DFT results

the gas-phase dissociation PH(NHMe)2 → P(NHMe)2 + H was studied in ωB97M-V//ωB97X-D3(BJ) (remark: not checked against measurements), where its bond dissociation energy at 0 K equals 3.30 eV.
Within PBEsol with a finer k-mesh on r²SCAN+rVV10 geometries, a polar Pca2_1 Hf₀.₅Zr₀.₅O₂(001) slab between the Ti faces of two TiN(111) electrodes shorted together (8 cation planes thick, ordered alloy, rock-salt TiN strained to fit the film, abrupt single-domain model, polarization counted from cubic fluorite, with 1/2 F added for each outermost cation at its top interface, at the top electrode) (remark: the same calculation in r2SCAN+rVV10 missed its lab check; sensitive to spin; includes any change in the interface's bonding) is found to have a change in the electron barrier on polarization switching (pointing away from the electrode minus toward it) of -0.18 eV.
the homogeneous gas reaction MoF₅ + SiCl₂ → Mo(SiCl₂F)F₄ (bond insertion) was studied in ωB97X-D3(BJ), where its reaction entropy at 298 K and 1 bar equals -168.1 J/(mol K) and its zero-point contribution to the reaction enthalpy equals 7.2 kJ/mol.
Within DD-r²SCAN, a Ga–H defect pair (Ga(Si)–Hᵢ) in α-quartz O₂Si (space group P3₂21, trigonal) (total spin moment of 1 μB in the -1 charge state and 0 μB in the -2 charge state, with a metastable structure in the -2 charge state) (remark: it has rearranged away from the named sites; one charge is never the lowest (negative U); the pair isn't bound at some charges) is found to have a transition level above valence band (-1/-2) of 8.66 eV and a transition level below conduction band (-1/-2) of 1.92 eV.
Within BEEF-vdW on rev-vdW-DF2 geometries, an ordered monolayer of the alkene C8H8 (Si-H* + R-CH=CH2 → Si-CH2CH2R*, R = phenyl) on H-terminated Si(111) (one H per surface Si atom) (remark: not checked against measurements; a small difference, which magnifies errors) is found to have a reaction energy per added molecule (on going from 3.13 to 3.91 per nm², negative if favourable) of -1.7 eV and a reaction energy per added molecule (on going from 3.91 to 5.21 per nm², negative if favourable) of 0.8 eV.
An O atom (neighbours Zn at 2.04 Å (which has 4 O), In at 2.16 Å (5 O), In at 2.25 Å (5 O), In at 2.27 Å (6 O); 2.88 Å from the defect) at an O vacancy (charge 0; the missing O was bonded to 2 In and 2 Ga; nearest metals Ga at 1.5 Å, Ga at 1.9 Å, In at 2.4 Å, In at 2.5 Å and Zn at 3.5 Å) in amorphous mixed oxide of indium, gallium and zinc in the atomic proportions 4:2:3 was studied in HSE06 on r²SCAN geometries (remark: such values missed their lab check; a learned potential made the glass; it may ionize in a larger cell), where its quadrupole coupling C_Q of ¹⁷O equals -2.11 MHz and its field-gradient asymmetry η equals 0.45.
W₆₄B₂₀N₁₆ in the amorphous state (spin-degenerate, interatomic distances up to the covalent bond length sum rA + rB plus 0.45 Å) was studied in DFT-r2SCAN (remark: a learned potential made the glass), where its mean number of N neighbours of W equals 1.29 and its mean number of W neighbours of W equals 10.75.
Mn substituting for Al at the (211) twin boundary in θ-CuAl2 (areal solute density 2.71 atoms/nm²) was studied in DFT (LDA) (remark: may include another fault beside the boundary), where its magnetic moment of the Mn solute equals 2.97 μB.
Interstitial Ru diffusion in CMo (space group P6̄m2, hexagonal) was studied in DFT-r2SCAN, where its Bader charge of Ru (in the lowest state) equals -0.29 e, its magnetic moment of Ru (in the lowest state) equals 0.0 μB, its relaxation volume (in the lowest state) equals 18.3 Å³, its shortest Ru-C distance (in the lowest state) equals 2.17 Å and its shortest Ru-Mo distance (in the lowest state) equals 2.32 Å.
Within r²SCAN+rVV10, a vacuum-separated ZrO₂ (111) slab containing 3 cation planes and constructed from the non-centrosymmetric orthorhombic structure (space group Pca2_1) (P ∥ c, 1×2 cell, 1 O²⁻ moved (P− face → P+ face) per 92 Å²) (remark: not checked against measurements) is found to have a change from the bulk in the spacing between cation layers 1 and 2 (counted from the polarization's positive face) of 1.8 % and a change from the bulk in the spacing between cation layers 2 and 3 (counted from the polarization's positive face) of -0.5 %.
the isolated neutral Cd–Te diatomic system (ΔE = E_pair − ΣE_atom, lowest electronic state identified) was studied in scalar-relativistic PBE0 (remark: not checked against measurements), where its interaction energy (1.4 Å apart) equals 48.34 eV, its interaction energy (1.5 Å apart) equals 31.43 eV, its interaction energy (1.6 Å apart) equals 20.35 eV, its interaction energy (1.8 Å apart) equals 8.060 eV, its interaction energy (2 Å apart) equals 2.557 eV and its interaction energy (2.2 Å apart) equals 0.212 eV.
Within DFT-HSE06, interstitial H in wurtzite AlN (space group P63mc) (net spin 1 μB at charge 0 and 0 μB at charge -1) (remark: one charge is never the lowest (negative U); such values missed their lab check) is found to have an emission width at 0 K (electron capture at charge 0) of 0.76 eV and an emission width at 0 K (hole capture at charge -1) of 0.63 eV.
Within harmonic transition-state theory on r²SCAN+rVV10//rev-vdW-DF2, cyclo[CH(O)CHCHCHCHCH]_ad + O_ad → cyclo[CCHCH(O)CHCHCH]_ad + OH_ad on the (101̄5) surface of Ru (remark: the same calculation in rev-vdW-DF2 missed its lab check on barriers) is found to have a log10 of the forward rate constant in s⁻¹ (200 °C, per site at unit coverages) of 1.0, a log10 of the forward rate constant in s⁻¹ (300 °C, per site at unit coverages) of 3.1, a log10 of the forward rate constant in s⁻¹ (400 °C, per site at unit coverages) of 4.6 and a log10 of the backward rate constant in s⁻¹ (300 °C, per site at unit coverages) of 5.7.
Within HSE06 ΔSCF on r²SCAN+rVV10 geometries, a surface Hf atom (bonded to 6 O, and to F of the adsorbate; 1.3 Å below the adsorbate-free surface's top heavy atom) beside reacted HF (split into F (on Hf) and H (on O)) on bare m-HfO₂(1̄11) surface (0.76 nm⁻² coverage) (remark: its lab check passed, but had no case like this; other products may be lower; less sure for a transition metal in a compound) is found to have a core-level Hf 4f7/2 binding-energy shift (relative to the substrate's own line) of -0.03 eV.
Within DFT-r2SCAN, 0.781 at.% Ga-substituted Si (Fd-3m, impurity density 3.9×10²⁰ cm⁻³) (ordered array of charge-neutral dopants, undoped r2SCAN cell parameters, dopant point group -43m) (remark: not checked against measurements) is found to have a mean nearest-neighbor distance of Ga of 2.380 Å, a displacement of Ga from the lattice site of 0.00 Å and a mean nearest-neighbor distance of the replaced atom in the undoped host of 2.357 Å.
one Li atom on free-standing graphene with a 21.8° tilt boundary of pentagons and heptagons was studied in RPBE on r²SCAN+rVV10 geometries (remark: not checked against measurements), where its barrier to pass through the sheet from where it lands equals 3.50 eV.